When 1,2,4-triazole adsorbed on bare Mo(110) (molecularly adsorbed at 0.89 per nm²) is calculated with vdW-DF2, the shortest N_ads–Mo_surf bond distance is 2.23 Å.